a (11-20)-oriented ordered W0.5Mo0.5Ge surface (P-6m2) (6.3 Å film) was studied in r2SCAN, where its WF equals 4.4 eV.
Within r²SCAN+SOC, a (11-20)-oriented ordered YTe0.5S0.5 surface (P6_3/mmc) (8.0 Å film) is found to have a WF of 3.0 eV.
A thin (10-10)-oriented layer of In3PdIr2Mg3 (about 13 Å thick (on the ordered crystal's own axes), with Al for the outermost In) was studied in SOGGA, where its WF equals 4.0 eV.
a (100)-oriented WTaN surface (P4/nmm) (7.7 Å film) was studied in rev-vdW-DF2, where its WF equals 4.2 eV.
Within PBEsol, a (110)-oriented ZnPt3V2 surface (P4/mmm) (5.8 Å film) is found to have a WF of 4.9 eV.
Within OFR2, a (110)-oriented La6CN2 surface (P-1) (9.2 Å film) is found to have a WF of 2.6 eV.
Within HSE06, a (11-20)-oriented AlGa2Ni2 surface (P-3m1) (6.0 Å film) is found to have a WF of 4.7 eV.
a (10-10)-oriented SnAgY surface (P6_3mc) (12.1 Å film) was studied in PBEsol, where its WF equals 4.6 eV.
Within HSE06, a thin (110)-oriented layer of InCuTiMg (about 11 Å thick, with Sn for the outermost In) (remark: doubtful) is found to have a WF of 4.0 eV.
a (100)-oriented W2Ti2CN surface (I-4m2) (6.3 Å film) was studied in PBEsol (remark: doubtful: this method may have relaxed the cell to another structure than the given one), where its WF equals 4.2 eV.
a (100)-oriented Zn5PtLa6 surface (Cmmm) (7.8 Å film) was studied in PBEsol, where its WF equals 3.2 eV.
The (010) surface of Pd3Au4 (Immm) (3.9 Å film) was studied in r²SCAN+SOC, where its WF equals 5.2 eV.
a (100)-oriented Pd2YSi2 surface (I4/mmm) (6.1 Å film) was studied in PBEsol, where its WF equals 4.3 eV.
a (110)-oriented MoTi2Sb surface (P4/mmm) (4.8 Å film) was studied in HISS, where its WF equals 4.3 eV.
Within mTASK, a (11-20)-oriented NiBa2Ge surface (R3m) (8.5 Å film) is found to have a WF of 1.4 eV.
a (100)-oriented PdBaGeSi2 surface (I4mm) (8.8 Å film) was studied in r²SCAN+rVV10, where its WF equals 3.7 eV.